When the Au1 Cl2 K1(100) surface (C2/m, #12) (4.1 Å thick) is calculated with WC, the valence band maximum below the vacuum level is 6.07 eV. We ran DFT (PBEsol) on K$_2$NaIrH$_6$(110) (#225) (8.5 Å slab) and found that its valence band maximum below the vacuum level is 4.23 eV. We ran HSE06 hybrid DFT on MgS$_2$(110) (#205) (8.6 Å slab) and found that its valence band maximum below the vacuum level is 5.98 eV. When MgZn$_2$S$_2$Se(010) (#44) (11.8 Å slab) is calculated with DFT (PBEsol), the valence band maximum below the vacuum level is 5.94 eV. When a slab cut parallel to the (010) plane of Sr$_2$Zn$_3$O$_5$ (approximately 8 Å thick, indexed in the ordered unit cell, with Cd on the outermost Zn sites) is calculated with r2SCAN meta-GGA, the valence band maximum below the vacuum level is 4.37 eV. When Ga$_3$Al$_2$NP$_4$(010) (#8) (5.6 Å slab) is calculated with r2SCAN meta-GGA, the valence band maximum below the vacuum level is 5.72 eV. When LiBa$_2$RuO$_6$(110) (#225) (5.6 Å slab) is calculated with r2SCAN meta-GGA, the valence band maximum below the vacuum level is 4.93 eV. We ran r2SCAN+rVV10+SOC on a 2D slab of BiIn$_3$Sb$_2$Te$_9$ (#8) (1L) (remark: doubtful) and found that its valence band maximum below the vacuum level is 5.27 eV. When Rb$_2$MgClBr$_3$(100) (#71) (12.5 Å slab) is calculated with r2SCAN meta-GGA, the valence band maximum below the vacuum level is 5.84 eV. We ran r2SCAN meta-GGA on a 2D slab of Mo$_3$S$_5$Te (remark: doubtful) and found that its valence band maximum below the vacuum level is 5.40 eV. We ran DFT (PBEsol) on Rb$_2$Cd$_2$OSe$_2$(010) (#12) (4.3 Å slab) and found that its valence band maximum below the vacuum level is 3.05 eV. When Sr$_3$Al$_2$Ge$_4$(110) (#12) (3.9 Å slab) is calculated with r2SCAN+D3(BJ), the valence band maximum below the vacuum level is 2.91 eV. When Cd$_5$S$_2$Te$_3$(100) (#44) (6.6 Å slab) is calculated with DFT-LDA, the valence band maximum below the vacuum level is 5.68 eV. When the (11-20) surface of InGaF6 (R-3) (12.9 Å film) is calculated with r2SCAN+D3(BJ)-ATM, the valence band maximum below the vacuum level is 10.09 eV. When K$_2$Cd$_3$SnP$_4$(010) (#8) (4.3 Å slab) is calculated with HSE06 hybrid DFT, the valence band maximum below the vacuum level is 3.70 eV. When SrPb$_4$Se$_5$(010) (#71) (9.2 Å slab) is calculated with HSE06 hybrid DFT, the valence band maximum below the vacuum level is 4.81 eV. When a two-dimensional crystal of AlCl3 (R-3) (3 monolayers) is calculated with r2SCAN+D3(BJ), the valence band maximum below the vacuum level is 8.27 eV. We ran r2SCAN meta-GGA on CuPdBiSe$_3$(001) (#19) (6.7 Å slab) and found that its valence band maximum below the vacuum level is 5.33 eV. We ran HSE06 hybrid DFT on BaSbAsO$_6$(11$\bar{2}$0) (#149) (10.3 Å slab) and found that its valence band maximum below the vacuum level is 8.05 eV. When a 2D slab of RhGaSe$_3$ (#11) (1L) is calculated with rVV10, the valence band maximum below the vacuum level is 5.60 eV. We ran r2SCAN-L on a sheet of AlGeTe3 (P-31m) (2 layers) and found that its valence band maximum below the vacuum level is 5.38 eV. When Li$_2$CN$_2$(100) (#139) (7.3 Å slab) is calculated with r2SCAN meta-GGA, the valence band maximum below the vacuum level is 5.11 eV. When a 2D slab of WMo$_2$Se$_6$ is calculated with HSE06 hybrid DFT, the valence band maximum below the vacuum level is 5.63 eV. We ran TASK on an atomically thin sheet of Cl1 Fe1 Mo1 O4 (P4/nmm, #129) (1 ML) (remark: not the ground state) and found that its valence band maximum below the vacuum level is 8.85 eV.